Computed values

At the r2SCAN+rVV10 with the gap of HSE06, with independent particles level, copper indium oxide (Cu3In3O8) in P-1 shows a film's extinction coefficient k at 365 nm of 0.61 and a film's refractive index n at 365 nm of 2.21.
According to r2SCAN+rVV10, with independent particles, Sc5SbTe4 in I4/m has a film's extinction coefficient k at 365 nm of 1.35 and a film's refractive index n at 365 nm of 2.72.
According to r2SCAN with the gap of HSE06, with independent particles, Al3BN4 in Cm has a film's extinction coefficient k at 365 nm of 0.00 and a film's refractive index n at 365 nm of 2.15.
According to r2SCAN+U with the gap of HSE06, with independent particles, CaMo2O4 in Fd-3m has a film's extinction coefficient k at 365 nm of 0.03 and a film's refractive index n at 365 nm of 2.42.
According to r2SCAN+rVV10, with independent particles, NaSrHg in I4/mmm has a film's extinction coefficient k at 365 nm of 1.73 and a film's refractive index n at 365 nm of 0.37.
At the r2SCAN, with independent particles level, VSb6O12 in R-3 shows a film's extinction coefficient k at 365 nm of 0.56 and a film's refractive index n at 365 nm of 2.54.
At the r2SCAN, with independent particles level, copper zinc silicide (Cu2ZnSi) in Fm-3m shows a film's extinction coefficient k at 365 nm of 3.52 and a film's refractive index n at 365 nm of 1.15.
According to r2SCAN with the gap of HSE06, with independent particles, lithium copper oxide (LiCu2O2) in Pnma has a film's extinction coefficient k at 365 nm of 0.41 and a film's refractive index n at 365 nm of 3.02.